1. rhombohedral ordered Hg0.25Zn0.75Se [R3m, no. 160]: PBEsol calculated minimum direct band gap 0.167 eV
2. hexagonal N1 Nb2 [P63/mmc, no. 194], fixed Mo2N cell: PBEsol (ρλ)_c 24.11 10⁻¹⁶ Ω m²
3. rhombohedral Cd1 N1 S3 [R-3, no. 148]: rVV10 enthalpy of formation 0.1 eV/atom
4. rhombohedral Br2 Si1 Y2 [R-3m, no. 166]: LDA bulk modulus B0 32 GPa